Calculated properties

| Crystal | Symmetry | Method | Remark | Alloy formation enthalpy from the F-43m parent compounds LuNiSb and YNiSb [meV per atom] |
|---|---|---|---|---|
| YLu3Ni4Sb4 | P-43m | PBE0 | doubtful: it includes the strain energy of another functional's geometry | 1.189 |